Simulation summary

| crystal | system | theory | remark | result |
|---|---|---|---|---|
| SiH₃SiH₂* on O-precovered Mo(110), 10.7 O nm⁻² | supercell area of 1.12 nm² | rev-vdW-DF2 | this method missed its lab check on clean surfaces; the layer rearranges into a higher form than its reference, and a lower one may exist; an adsorbed state may be short-lived; the layer has a lower arrangement that the search missed | formation energy relative to SiH₄(g) and H₂(g) -1.58 eV; adsorption energy penalty vs. the clean surface (positive = weaker binding) 0.67 eV |
| (2×1)-reconstructed Si(100) carrying one Cl on every dimer atom | etch step (*Ge)2SiCl2 + Cl2(g) → (*Ge)SiCl3 + *GeCl (Cl2 breaking the Si-Ge back bond; once the site has reacted with 1 Cl2; Ge in place of two of the site's Si neighbours), 1.18 nm² supercell | r2SCAN+rVV10 | this method missed its lab check on barriers; a lower path may exist; includes the strain of a crowded layer | intrinsic barrier from the adsorbed state 0.53 eV; transition-state energy relative to the separated reactants 0.36 eV; transition-state energy relative to the final state, E_TS − E_FS 2.95 eV; overall energy barrier (largest energy rise from any state to any later state) 0.53 eV |
| theta-Al₂O₃ | aluminum-site silicon paired with a hydrogen interstitial, ground-state configuration in each charge state | DFT-HSE06 | not checked against measurements | change in defect formation energy at -1.5% volumetric strain under hydrostatic deformation, charge state 0 25 meV; change in defect formation energy at +1.5% volumetric strain under hydrostatic deformation, charge state 0 -22 meV; strain-induced shift in formation energy under -2% in-plane biaxial strain on (001), charge state q = 0 -9 meV; strain-induced shift in formation energy under +2% in-plane biaxial strain on (001), charge state q = 0 37 meV; change in defect formation energy at -1% strain under uniaxial stress along [100], charge state 0 49 meV; change in defect formation energy at +1% strain under uniaxial stress along [100], charge state 0 -43 meV |
| amorphous In2O3 | O atom (neighbours In at 2.09 Å (which has 4 O), In at 2.12 Å (5 O), In at 2.20 Å (7 O), In at 2.54 Å (5 O); 2.68 Å from the defect) at interstitial H (charge -1; as H on metal; nearest metals In at 1.9 Å, In at 1.9 Å, In at 2.7 Å, In at 2.7 Å and In at 3.4 Å) | DFT-r2SCAN | such values missed their lab check; a learned potential made the glass; usually not the lowest form at this charge; includes a lasting rearrangement of the glass | ¹⁷O C_Q 2.06 MHz; quadrupolar asymmetry 0.47 |
| bare Ru(0001) surface | reaction Ru(EtCp)2 → C14H17Ru* + H* (by C-H scission; Ru(EtCp)2 = bis(ethylcyclopentadienyl)ruthenium) at a full inhibitor layer of trichloro(propyl)silane (bound by Si(nPr)Cl3 → SiC3H7Cl* + 2 Cl*; 1.3 per nm²), supercell area 1.57 nm², p_gas = 10 Pa | transition-state theory on r2SCAN+rVV10 | not checked against measurements; from a constrained structure, not a true saddle; the inhibitors move aside, over an unknown barrier; with estimated vibrations | Arrhenius activation energy E_a with the adsorbed state as initial state, T = 250 °C 0.81 eV; log10 of the prefactor of the reaction from the adsorbed state in s⁻¹ at 250 °C 13.1; log10 of the rate constant from the adsorbed state in s⁻¹ at 250 °C 5.3; log10(k_rev/s⁻¹) at 250 °C -1.7; log10 of the reaction probability per surface collision at 250 °C 0.0 |
| clean (010) face of orthorhombic NiSi (Pnma, shortest axis b) | surface Ni atom (bonded to 4 Si, and to Cl of the adsorbate; 0.1 Å above the adsorbate-free surface's top heavy atom) beside reacted PCl3 (split into Cl2P (on Ni and Si) and Cl (on Si)), surface coverage 0.89 nm⁻² | RPBE ΔSCF on r2SCAN+rVV10 geometries | its lab check passed, but had no case like this; the thin slab distorts; the surface is metastable, as it has a lower form; its calibration, in a metal, may not carry over; other products may be lower | binding energy E_b of the nickel 2p3/2 level with respect to the Fermi energy after calibration to one experimental line 852.80 eV |
| polar Pca2₁ phase of HfO₂ doped with N on 6.25% of anion sites and compensated by vacancies on 3.12% of O sites | variable-cell relaxation to zero stress, Hf₃₂O₅₈N₄ supercell | HSE06 on r2SCAN+rVV10 geometries | not checked against measurements | calculated energy gap (counting any defect levels) 4.83 eV |
| cubic diamond (C) | diffusion of interstitial hydrogen, path: the lowest for long-range travel, charge -1 | DFT-r2SCAN | this method missed its lab check | lowest eigenvalue of the saddle-point elastic dipole tensor relative to the orientation-averaged ground state (positive for lattice expansion) -16.6 eV; middle principal value of the elastic dipole difference between the transition state and the orientational average of the ground state, positive for expansion -6.3 eV; highest principal value of the activation elastic dipole tensor (saddle point minus orientation-averaged ground state, positive for expansion) 19.2 eV |